According to B3LYP-D4/C-PCM, the second transition state of water attack on the SiCN model cluster Si(NH2)3-CH2SiH3 in aqueous solution (Si–C cleavage pathway) (3 further explicit waters, in pure water, associative path; at this point: Si-O forms and 2 H transfers) has a Si-C distance (bond to the leaving group) of 1.912 Å, a magnitude of the imaginary frequency of 98 cm-1, a Si-O distance (forming bond) of 2.540 Å and an angle between the forming bond and the bond to the leaving group of 79 degrees. According to ωB97X-D3(BJ), gaseous SiMe2(NEt2)⁺ (singlet, cation of: (diethylamido)dimethylsilicon) has a Si-C distance (center to ligand) of 1.831 Å, a Si-N distance of 1.646 Å, a C-Si-C angle of 121 degrees, a smallest C-Si-N angle of 119 degrees and a largest C-Si-N angle of 120 degrees. According to B3LYP-D4/C-PCM, the first transition state in the aqueous cleavage of the Si-C bond of Si(OH)3-CH2SiH3 (a cluster model of SiC or SiCO) by acid hydrolysis with H3O⁺ (2 further explicit waters, etchant at 1 mol/L, dissociative path; at this point: H transfer) has a Si-C distance (bond to the leaving group) of 1.929 Å and a magnitude of the imaginary frequency of 1236 cm-1. At the ωB97X-D3(BJ) level, the transition state of the gas-phase ligand exchange Si(CH3)3(N(CH3)2) + SiH3N(CH3)2 → Si(CH3)2(N(CH3)2)2 + SiH3CH3 (on the S = 0 spin surface) shows a Si-C distance (breaking bond) of 2.28 Å, a Si-C Mayer bond order (breaking bond) of 0.58, a Si-N distance (breaking bond) of 1.83 Å, a Si-N Mayer bond order (breaking bond) of 0.76, a Si-N distance (forming bond) of 1.94 Å and a Si-N Mayer bond order (forming bond) of 0.63. According to B3LYP-D4/C-PCM, the intermediate in the aqueous oxidation of the Si-C bond of Si(OSiH3)3-CH3 (a cluster model of a low-k organosilicate) by H2O2 (3 further explicit waters, etchant at 1 mol/L, multistep oxidation; at this point: adduct) has a Si-C distance (bond to the leaving group) of 1.875 Å. At the ωB97X-D3(BJ) level, the Ga(CH3)3 + SiH(CH3)3 → GaH(CH3)2 + Si(CH3)4 TS (ligand exchange, gas phase) (on the S = 0 spin surface) shows a Si-C distance (forming bond) of 2.44 Å and a Si-C Mayer bond order (forming bond) of 0.42. According to ωB97X-D3(BJ), gaseous SiMe(OMe) (name: methoxo(methyl)silicon) has a Si-C distance (center to ligand) of 1.890 Å, a Si-O distance of 1.655 Å and a C-Si-O angle of 97 degrees. At the ωB97X-D3(BJ) level, gaseous SiMe2(NEt2)⁻ (singlet, anion of: (diethylamido)dimethylsilicon) shows a Si-C distance (center to ligand) of 1.948 Å, a Si-N distance of 1.816 Å, a C-Si-C angle of 96 degrees, a smallest C-Si-N angle of 100 degrees and a largest C-Si-N angle of 102 degrees. At the ωB97X-D3(BJ) level, gaseous SiMe2(SiH3)⁻ (singlet, anion of: dimethyl(silyl)silicon) shows a Si-C distance (center to ligand) of 1.952 Å, a Si-Si distance of 2.356 Å, a C-Si-C angle (at the central atom) of 98 degrees and a C-Si-Si angle (at the central atom) of 96 degrees. At the ωB97X-D3(BJ) level, the vapor-phase conversion of SiH2Cl2 and Zn(C2H5)2 into SiH2ClCH2CH3 and Zn(C2H5)Cl by exchange of ligands shows a Si-C distance (new bond in the first product) of 1.86 Å, a Si-C Mayer bond order (new bond in the first product) of 1.08, a Hirshfeld charge on the Si in the first product of 0.34 e, a Zn-Cl distance (new bond in the second product) of 2.11 Å, a Zn-Cl Mayer bond order (new bond in the second product) of 1.02 and a Hirshfeld charge on the Zn in the second product of 0.50 e. At the ωB97X-D3(BJ) level, the transition state for the gas-phase protolysis reaction SiCl(CH3)3 + CH3OH → SiCl(CH3)2(OCH3) + CH4 (on the S = 0 spin surface) shows a Si-C distance (breaking bond) of 2.21 Å, a Si-C Mayer bond order (breaking bond) of 0.69, a H-O distance (breaking bond) of 1.10 Å, a H-O Mayer bond order (breaking bond) of 0.56, a Si-O distance (forming bond) of 1.82 Å and a Si-O Mayer bond order (forming bond) of 0.71.